Simulation summary

| formula | symmetry | system | method | remark | result |
|---|---|---|---|---|---|
| amorphous GaZnO_x (Ga/Zn = 1/5) | - | nearest metal to an H on metal at interstitial H (charge -1) | r²SCAN | such values missed their lab check; a learned potential made the glass; some sites include a lasting rearrangement of the glass; most sites probably have a lower form | average absolute value of e²qQ/h (C_Q) for ⁶⁷Zn at 26 such sites occupied by zinc 19.9 MHz; smallest magnitude of C_Q = e²qQ/h for ⁶⁷Zn among 26 sites where the species is Zn 4.3 MHz; unsigned ⁶⁷Zn QCC (C_Q), max. over 26 Zn sites 40.7 MHz; 1σ width of the distribution of zinc-67 quadrupolar coupling (C_Q) magnitudes over 26 Zn sites 8.9 MHz; mean absolute value of C_Q(Zn-67) over the 23 sites bonded to 3 O plus 1 H 20.6 MHz; mean absolute value of C_Q(Zn-67) over the 3 sites bonded to 4 O plus 1 H 14.3 MHz |
| CH3 adsorbed on Si-terminated NiSi2(111) precovered with 5.2 CH2CHCH2 per nm² | - | 1.15 nm² cell | optB88-vdW//rev-vdW-DF2 | the same calculation in rev-vdW-DF2 missed its lab check on clean surfaces; the surface itself rearranges; the layer has a lower arrangement that the search missed; the search may have missed a lower arrangement of the layer | E_ad (negative = bound) -2.28 eV; change in adsorption energy relative to the clean surface (positive = weaker binding) 0.40 eV |
| surface reaction Hf(NH3)I2_ads → HfI2_ads + NH3_ads at the Hf/N-terminated (100) surface of HfN | - | - | optB88-vdW//rev-vdW-DF2 | this method puts whole depositions too far uphill | reaction energy relative to isolated adsorbed species, without coadsorbate interactions -0.15 eV |
| adsorbate-free θ-phase TaN(0001) with Ta as the top layer | - | ordered monolayer of the carboxylic acid C9H18O2 (R-COOH → RCOO* + ½ H2, R = octyl), 2-molecule cell, 3.84 molecules/nm² | rev-vdW-DF2 | this kind of calculation missed its lab check; a carboxylate has bent over, and binds through its carbon too | ML thickness (top atom of uncoated substrate to top atom of film, leaving out H) 9.0 Å |
| rock salt ZnO with In on 8.33% of the cation sites and compensating vacancies on 4.17% of the cation sites | - | stress-free, one quasi-random Zn42In4O48 cell | r2SCAN+rVV10 | this method missed its lab check | relative energy (wurtzite phase = 0) 75.5 meV per formula unit |
| one N atom replacing one O atom in amorphous Ga-Zn oxide (Ga:Zn atomic ratio 1:2) | - | O site originally coordinated by two Ga at 1.89 and 1.95 Å and two Zn at 2.09 and 2.15 Å | DD-PBE0 | a learned potential made the glass; not checked against measurements, and a related check on crystals missed; one site in one model; may include the glass's own relaxation | trap depth E_c − E_t (-/+) 1.44 eV; trap level E_t − E_v (-/+) 2.57 eV |
| β-Si3N4 (0001) facet functionalized with OH at 6.0/nm² and NH at 6.0/nm² | - | N atom (in C12H33HfN4; bonded to H, 2 C and Hf) of reacted Hf(NEtMe)4 (turned into C12H33HfN4 (with H from the slab, on O)), adsorption density 0.67 nm⁻² | r2SCAN ΔSCF on r2SCAN+rVV10 geometries | not checked against measurements; the surface is metastable, as it has a lower form; other products may be lower | N 1s binding energy shift vs. N bound to 2 C and Hf in gaseous TEMAH 2.76 eV; initial-state contribution to the N 1s core-level shift relative to N bonded to 2 C and Hf in gas-phase Hf(NEtMe)4 3.09 eV; screening contribution to the N 1s binding energy shift with respect to N bound to 2 C and Hf in gaseous TEMAH -0.33 eV |
| VN | P-6m2 | Ga migration by the vacancy mechanism, on V's site, paired with a vacancy of V | r²SCAN | not checked against measurements; a structure wasn't relaxed in its final electronic state | solute–vacancy binding energy (positive = attractive) 0.63 eV |
| Ge(111), with one H on each top Ge atom | - | etch step (*Ge)SiH3 → *GeH + SiH2(g) (SiH2 leaving), 1.25 nm² cell | RPBE//r2SCAN+rVV10 | r2SCAN+rVV10 missed its lab check on desorption | ΔE_rxn (to separated products) 2.57 eV |
| gaseous AlH3 | - | name: aluminium trihydride | binary-encounter-Bethe (BEB) theory on G0W0 levels//ωB97X-D3(BJ) | not checked against measurements | Maxwellian electron-impact ionization rate coefficient at T_e = 2 eV 1.3e-16 m³/s; Maxwellian electron-impact ionization rate coefficient at T_e = 3 eV 1.2e-15 m³/s; Maxwellian electron-impact ionization rate coefficient at T_e = 5 eV 8.1e-15 m³/s; Maxwellian electron-impact ionization rate coefficient at T_e = 10 eV 4e-14 m³/s |
| an adatom of Ga on free-standing monolayer 2H-WS2 | - | - | dielectric-dependent range-separated hybrid r2SCAN | a shallow level, mostly set by the cell's size; depends on the cell's size; such values missed their lab check | trap level E_t − E_v (0/+) 2.11 eV; trap depth E_c − E_t (0/+) 0.82 eV; vacuum-aligned ε(+1/0) -4.32 eV |
| m-hafnium dioxide | - | point defect Ir(Hf) | DD-RSH-CAM | a further charge may be stable | lower end of the stable charge-state range -5 e |
| amorphous InGaO_x (In/Ga = 2/1) | - | 15 O atoms (those within 4 Å of the defect) at an O vacancy (charge 0; the missing O was bonded to 4 In; nearest metals In at 1.7 Å, In at 1.9 Å, In at 2.3 Å, In at 2.4 Å and Ga at 3.5 Å) | r²SCAN | not checked against measurements; a learned potential made the glass; it may ionize in a larger cell | initial-state ⟨E_B(defect) − E_B(no defect)⟩ for the O 1s level of the same atoms 0.13 eV |
| gas-phase ligand-exchange reaction ScBr3 + Ga(CH3)3 → Sc(CH3)Br2 + Ga(CH3)2Br | - | - | collision-limit rate theory on CCSD(T)//ωB97X-D3(BJ) | not checked against measurements; no saddle was found, and the real rate may be far lower | log10 of the upper-bound bimolecular rate constant in cm³/(molecule·s) at 100 °C (high-pressure limit) -17.2; log10 of the upper-bound bimolecular rate constant in cm³/(molecule·s) at 200 °C (high-pressure limit) -15.2; log10 of the upper-bound bimolecular rate constant in cm³/(molecule·s) at 300 °C (high-pressure limit) -13.9; log10 of the upper-bound bimolecular rate constant in cm³/(molecule·s) at 400 °C (high-pressure limit) -13.0 |
| aqueous cleavage of the Si-O bond of Si(NH2)3-OSiH3 (a cluster model of silicon oxynitride) by HO2⁻ (keeping its O-O bond) | - | 3 additional explicit waters, etchant concentration 1 mol/L, associative mechanism, alternative to the lowest-energy path located | LC-ωPBE-D3(BJ)/SMD//B3LYP-D4 | this method missed its lab check | activation free energy at 25 °C (largest rise from the reactants or any earlier minimum) 59.3 kJ/mol |
| clean In0.5Ga0.5As(110) | - | etch step (*As)(*Br)GaBr2 → the surface without it + GaBr3(g) (GaBr3 leaving; once the site has reacted with 3 Br2), 1.46 nm² surface cell | rev-vdW-DF2//r2SCAN+rVV10 | not checked against measurements; no saddle was found; the alloy is an ordered stand-in | reaction barrier 0.98 eV; ΔE_overall (maximum of later-state minus earlier-state energy, incl. desorption) 0.98 eV |
| MoO2Br2 adsorbed on tetragonal MoSi2(110) with mixed Mo/Si termination | - | - | detailed balance with unit sticking on optB88-vdW//rev-vdW-DF2 | the same calculation in rev-vdW-DF2 missed its lab check on binding energies | log₁₀ of the desorption rate coefficient in s⁻¹ at 200 °C -23.0; log₁₀ of the desorption rate coefficient in s⁻¹ at 300 °C -15.8; log₁₀ of the desorption rate coefficient in s⁻¹ at 400 °C -10.8 |
| an extra Nb atom in amorphous TaN | - | relaxed from the largest voids, mean over sites | PBEsol on r2SCAN geometries | the same calculation in r2SCAN missed its lab check; a learned potential made the glass; other atoms move most in some hops; an estimate, as the glass settled further at some sites; single hops understate the barrier to diffusion | insertion energy at the transition state of the easiest hop, with respect to bulk Nb 2.14 eV |
| H-passivated 4H-SiC(000-1), one H on each outermost C, after 12.2 H per nm² have been taken up | - | reaction H(g) → H(surface), 0.98 nm² surface cell | r2SCAN+rVV10 | this method missed its lab check on metals; a rebuilt layer, which a real surface needn't reach; on the hexagonally stacked one of this polytype's two terraces | average ΔE of reaction over the coverage range from zero to the present coverage -2.25 eV |
| ditantalum nitride | P-3m1, #164 | free-standing 0.7 nm thick (01-11) film, 9 atomic planes, both surfaces ending in Ta 0.18 Å above the adjacent N plane as cut | PBEsol on rescaled r2SCAN geometries | - | electronic density of states at the Fermi energy, N(E_F) 0.472 states/(eV atom) |
| baddeleyite (zirconium oxide) | - | Ge(Zr)-Si(Zr), charge +1, spin 1/2, about C1 symmetry, nucleus: Zr with 7 O at 2.00 to 2.44 Å, 2.12 Å from the atom with the most spin | DD-PBE0 on HSE06 geometries | - | ⁹¹Zr quadrupole coupling constant C_Q 40.8 MHz; N↑ − N↓ in the atom's Voronoi cell -0.015 electrons |
| the reaction SiCl2I2* → SiCl2I* + I* on Si/Ti-terminated Ti5Si3(0001) | - | - | harmonic transition-state theory on RPBE//rev-vdW-DF2 | the program warned about an electronic state; it probably has a faster way to split; a reactant or product has no intact minimum | base-10 logarithm of the per-site reverse rate constant in s⁻¹ at 300 °C and unit coverages -6.9 |
| amorphous In-Ga-Zn oxide (In:Ga:Zn = 1:3:6) | - | O vacancy holding one H (charge 0; as H on metal; the missing O was bonded to 1 Ga and 3 Zn; nearest metals Zn at 1.8 Å, Zn at 2.0 Å, Ga at 2.2 Å, Zn at 2.5 Å and Zn at 3.2 Å) | LAK on r2SCAN geometries | not checked against measurements; a learned potential made the glass; this form is never the stable one in HSE06 | overall ESR hyperfine broadening from In, Ga and H nuclei (standard deviation σ) 93.5 mT; second-moment width √M_2 of the full In, Ga and H ESR hyperfine envelope omitting the nucleus with the largest share of M_2 8.4 mT; spin participation ratio (as a fraction of a cell of about 150 atoms) 0.041 |
| 2L MoSi2N4 (parallel, AbBcBbA BcCaCcB) | - | out-of-plane pressure of 8 GPa, stacking labeled bottom to top, anions in uppercase | rev-vdW-DF2 with spin-orbit coupling | not checked against measurements | E_v(Γ) vs. top-surface vacuum level -5.012 eV; layer 1 contribution to the VBM (layers counted from the bottom) 96 %; layer 2 contribution to the VBM (layers counted from the bottom) 4 %; CB edge position (K point) vs. top vacuum level -3.763 eV; layer-resolved CBM weight (layer 1, numbered bottom to top) 0.00 %; layer-resolved CBM weight (layer 2, numbered bottom to top) 100 % |
| a-AlF3 | - | ligand transfer F* + B(CH3)3 → CH3* + BF(CH3)2, which hands CH3 to a top Al atom (originally bonded to 5 F), 1.39 nm² surface cell | HSE06-D3(BJ)//r2SCAN+rVV10 | r2SCAN+rVV10 missed its lab check on barriers; a higher saddle may lie on the way; one site of one small amorphous model | forward activation barrier starting from the adsorbed reactant 1.05 eV; apparent activation barrier relative to the separated reactants 0.47 eV; reverse reaction barrier with the products still adsorbed 0.60 eV; max_(i<j) (E_j − E_i) along the reaction path, including desorption 1.05 eV |
| amorphous GaZnO_x (Ga/Zn = 5/1) | - | O atom (bonded to 2 Ga and 1 Zn; to 3 Ga and 1 Zn without the defect; 2.91 Å from the defect) at an O vacancy (charge 0; the missing O was bonded to 2 Ga and 1 Zn; nearest metals Zn at 1.6 Å, Ga at 1.7 Å, Ga at 1.7 Å, Ga at 3.2 Å and Ga at 3.7 Å) | LAK on r2SCAN geometries | such values missed their lab check; a learned potential made the glass | electric quadrupole coupling constant C_Q of the O-17 nucleus 4.01 MHz |
| Li-doped CdTe (F-43m, 4.5×10²⁰ cm⁻³, 3.12% of Cd sites substituted) | - | periodic dopant array, charge state q = 0, cell fixed to the undoped r2SCAN+rVV10 lattice, no SOC | LAK on r2SCAN geometries | the same calculation in HSE06 missed its lab check | Burstein–Moss shift of the undoped host at the same hole concentration in the rigid-band approximation 0.250 eV; plasma effective mass of holes (undoped host, rigid bands, same carrier density) 0.619 m0; unscreened free-carrier plasma energy from rigid emptying of the undoped host's valence bands to the same hole concentration 1.00 eV |
| Si on Ta's site in amorphous Ta40W35Si25 | - | mean over sites | r²SCAN | not checked against measurements; a learned potential made the glass; only 2 sites gave a value | substitutional energy with respect to bulk silicon and bulk tantalum 0.95 eV |
| (101)-oriented α-cristobalite SiO2 with a single-silanol surface concentration of 4.9 × 10¹⁴ cm⁻² | - | surface O atom (bonded to H and Si, and to Ga of the adsorbate; donating an H bond to O; 0.1 Å below the adsorbate-free surface's top heavy atom) beside the adsorbed product of the step O-GaMe2* + NH3 → O-GaMe(NH2)* + CH4 (earlier: GaMe3 binds at O-H and loses Me as CH4), adsorption density 0.61 nm⁻² | PBEsol ΔSCF on r2SCAN+rVV10 geometries | its lab check passed, but had no case like this; the product may have lower forms | O 1s core-level binding energy (CLBE, from the surface's pre-adsorption vacuum level, aligned to one measured peak) 539.31 eV; O 1s binding energy shift relative to the substrate peak 1.37 eV |
| aqueous cleavage of the Si-H bond of SiH(NH2)2-H (a cluster model of hydrogen-rich nitride or polysilazane) by F⁻ | - | 3 additional explicit waters, etchant concentration 1 mol/L, associative mechanism, alternative to the lowest-energy path located | DLPNO-CCSD(T)/CBS//B3LYP-D4 plus ωB97M-V/SMD solvation | this method missed its lab check | activation free energy at 25 °C (largest rise from the reactants or any earlier minimum) 104.8 kJ/mol |
| gas-phase ligand exchange MoHCp(CO)3 + Al(CH3)3 → Mo(CH3)Cp(CO)3 + AlH(CH3)2 | - | - | ωB97M-V//ωB97X-D3(BJ) | - | quantum tunnelling correction factor at 100 °C from the Eckart model for the highest transition state 1.1; quantum tunnelling correction factor at 200 °C from the Eckart model for the highest transition state 1; quantum tunnelling correction factor at 300 °C from the Eckart model for the highest transition state 1; quantum tunnelling correction factor at 400 °C from the Eckart model for the highest transition state 1 |
| the (30-34)[1-210] symmetric tilt grain boundary in hcp Zr | - | - | LAK + Landauer transport | the same calculation in r2SCAN missed its lab check | resistance-area product 3.21 fΩ m²; mean electron reflection probability 61.8 %; conductance per area from the Landauer formula 0.1924 ×10¹⁵ S/m² |